Calculated properties

Co1 Ni7 in No. 225 was studied in PET-OMat-S (machine-learned potential), where its enthalpy of mixing ΔH_mix with respect to pure Fm-3m nickel and Fm-3m cobalt equals 3.111 meV per atom, its Poisson's ratio (Voigt–Reuss–Hill average) equals 0.290, its longitudinal sound speed in the polycrystalline material equals 5.962 km s⁻¹, its aggregate shear-wave velocity V_S equals 3.244 km s⁻¹ and its Debye temperature derived from elastic moduli equals 487.8 K.